With ωB97M-V//ωB97X-D3(BJ), we obtain for gaseous WHF5 (name: pentafluorohydridotungsten) (remark: not checked against measurements) a vertical ionization energy of 13.02 eV, an adiabatic ionization energy (AIE) including structural rearrangement of the cation of 8.86 eV, a vertical electron affinity of 2.26 eV, an adiabatic electron affinity (EA_a) of 3.17 eV and an anion vertical electron detachment energy (VEDE) of 3.81 eV.